Simulation summary

tetragonal Ti2Si (P4/nmm, No. 129)
functional: DFT (r2SCAN)
density: 4.375 g/cm^3
mean distance to the closest neighbouring atom: 2.596 Å
length of lattice vector a: 3.649 Å
lattice constant c: 7.058 Å
shortest distance between titanium and a neighbouring atom: 2.580 Å

tetragonal Mg5CdO6 (P4/mmm, No. 123)
functional: DFT (PBEsol)
atomic volume: 10.2 Å³ per atom

cubic Ni2In (Fd-3m, No. 227)
functional: DFT (PBEsol)
incompressibility: 159 GPa

ZnAl2SeTe3 (P1)
functional: hybrid DFT (HSE06)
calculated smallest valence-to-conduction band gap at the same k-point: 2.524 eV

trigonal RbSnInCl6 (P312, No. 149)
functional: hybrid DFT (HSE06)
remark: doubtful
hole conductivity effective mass (directional harmonic mean): 6.850 mₑ

rhombohedral ordered Cd0.75Hg0.25S0.5Te0.5 (R3m, No. 160)
functional: PBEsol+D3(BJ)
atomic volume: 28.0 Å³ per atom

tetragonal K2CdSiTe4 (I-42m, No. 121)
functional: hybrid DFT (HSE06)
lowest zone-center optical phonon frequency (negative if imaginary): 45.57 cm-1

hexagonal CoCN2 (P6_3/mmc, No. 194), -2% (0001) biaxial strain
functional: rMS-RPBEl
electronic DOS in a window of about ±0.2 eV centered on the Fermi energy: 0.339 states/eV per atom
elastic strain energy: 5.617 meV atom⁻¹
avg. in-plane stress (+ = tension): -4.580 GPa

cubic NiIn4 (Pm-3m, No. 221)
functional: PBEsol+DMFT
largest long-lived d-shell local moment in the paramagnetic state: 0.050 μ_B
largest instantaneous d-shell magnetic moment: 0.938 μ_B
QP mass enhancement: 1.059

tetragonal Ag5Cu (P4/mmm, No. 123)
functional: DFT (PBEsol)
electronic DOS in a window of about ±0.2 eV centered on the Fermi energy: 0.269 states/eV per atom

orthorhombic Ta5Bi (Cmmm, No. 65)
functional: SevenNet-l3i5 (machine-learned potential)
remark: doubtful: it relaxed to a cell whose proportions differ from the given one's by over 8%
formation energy from the elements: 0.22 eV atom⁻¹

cubic ZrTa2 (Fd-3m, No. 227)
functional: DFT (PBEsol)
electronic DOS in a window of about ±0.2 eV centered on the Fermi energy: 1.951 states/eV per atom
intraband plasma frequency ω_p (isotropic average): 4.393 eV
direction-averaged resistivity scaling figure of merit (ρ_0λ): 6.970 10⁻¹⁶ Ω m²

trigonal ordered In0.5Al0.5Sb (P3m1, No. 156), -0.75% (0001) biaxial strain
functional: r2SCAN+rVV10
atomic volume: 31.6 Å³ per atom

rhombohedral GeSi8C (R3m, No. 160), +0.5% (10-10) biaxial strain
functional: hybrid DFT (HSE06)
elastic strain energy: 0.629 meV atom⁻¹
avg. in-plane stress (+ = tension): 1.114 GPa

tetragonal MoCo (P4/mmm, No. 123), -2% (001) biaxial strain
functional: TPSS
electronic DOS in a window of about ±0.2 eV centered on the Fermi energy: 0.597 states/eV per atom
mean Fermi velocity ⟨v_F⟩: 5.852 10⁵ m/s
elastic strain energy: 16.54 meV atom⁻¹
avg. in-plane stress (+ = tension): -10.54 GPa

LiZnPO4 (I-4)
functional: DFT (PBEsol)
Debye temperature Θ_D from the average sound velocity: 423.1 K

rhombohedral TlAlNAs (R3m, No. 160)
functional: HISS
atomic volume: 18.6 Å³ per atom

In2CO (I-42d)
functional: vdW-DF-cx
atomic volume: 16.7 Å³ per atom

monoclinic CaFeO2 (C2/m, No. 12)
functional: DFT (PBEsol)
calculated electronic band gap: 0.00 eV

tetragonal PdIn2 (I4/mcm, No. 140)
functional: BEEF-vdW
remark: doubtful
electronic DOS in a window of about ±0.2 eV centered on the Fermi energy: 0.408 states/eV per atom

monoclinic BiO2 (C2/c, No. 15), uniaxial ε_[001] = +3%, ε_⊥ = 0
functional: DFT (PBEsol)
remark: without LO-TO splitting
top zone-centre optical mode: 628 cm-1

cubic Cu2Sn (Fm-3m, No. 225)
functional: WC
atomic volume: 18.1 Å³ per atom

KLaSe2 (P63/mmc)
functional: HSE06+BSE
remark: doubtful
binding energy E_bind of the lowest momentum-direct exciton: 0.509 eV
RI at 589 nm (incl. excitons): 2.599

rhombohedral ordered PbHf0.5Ti0.5O3 (R3, No. 146), fixed Pb2HfZrO6 cell
functional: DFT (PBEsol)
static dielectric constant κ: 25.9